crystal  theory  specific grain boundary resistance [fΩ m²]
C-decorated Ru (20-21) grain boundary (interstitial sites 1 and 2 occupied)  LDA (CP2K, on a learned potential's structure)  0.838
C-segregated Σ11(113) GB of Cu (3× cell, interstitial position 1)  LDA (CP2K, on a learned potential's structure, mesh ang: 28, transmission mesh ang: 130)  0.444
Cu Σ17(410) GB with a loose-site vacancy  r²SCAN (CP2K, on a learned potential's structure, mesh ang: 28, transmission mesh ang: 130)  0.264
Cu Σ5(210) grain boundary with substitutional O at the loose site and a vacancy at the tight site  LDA (CP2K, on a learned potential's structure)  1.156
Mo Σ19(116) GB with S_Mo at the loose site  LDA (SIESTA, on a learned potential's structure, basis: double-ζ polarised, mesh ang: 28, reach ang: 12, transmission mesh ang: 130)  0.83
a Σ11(332) grain boundary in Cu with S in hole 3  r²SCAN (CP2K, on a learned potential's structure, mesh ang: 28, transmission mesh ang: 130)  0.475
a Σ9(221) grain boundary in Mo  LDA (CP2K, unrelaxed, basis: double-ζ polarised, grid ry: 600, mesh ang: 30, reach ang: 12, transmission mesh ang: 130)  0.886